DFT results

Crystal & System & Functional & Remark & Unsigned net spin population on reactant 1's atoms \\
\hline
transition state of the gas-phase abstraction Cu(dmap)2 + OH → Cu(CH3N(CH3)CH2C(CH3)O)(dmap) + H2O & singlet path; dmap: 1-dimethylamino-2-propoxide & ωB97X-D3(BJ) & spin-contaminated & 0.30 \\